NiO8Tc2 (space group P2_13); r2SCAN+U; ΔEf: -1.5 eV atom⁻¹
Ni4SiYb (space group Cmmm); DFT (PBEsol); average volume per atom: 13 A^3/atom
NaS10V8 (space group Pm); DFT (r2SCAN) (remark: the magnetic order is undecided); largest atomic magnetic moment: 2.17 μB; saturation magnetization: 0.04 T; absolute DOS spin polarization at EF: 67 %
BiOSc2 (space group P4/nmm); DFT (r2SCAN); ΔEf: -2.0 eV atom⁻¹
γ-GaSe; HSE06+D3; ΔEf: -0.7 eV atom⁻¹; vs measured: GaSe (phase not stated): formation enthalpy -146.4 kJ/mol (298 K)
Al6Co3ScSi2 (space group P6/mmm); DFT (r2SCAN); average volume per atom: 14 A^3/atom
BeFe2W (space group Fm-3m); DFT (r2SCAN) (remark: the magnetic order is undecided); largest atomic magnetic moment: 2.01 μB; saturation magnetization: 0.00 T; absolute DOS spin polarization at EF: 0.00 %; lowest energy among non-FM spin configurations, referenced to FM: -3 meV per magnetic atom
Li4O5W (space group P-1); DFT (r2SCAN); energy barrier for hopping of the self-trapped electron: 0.27 eV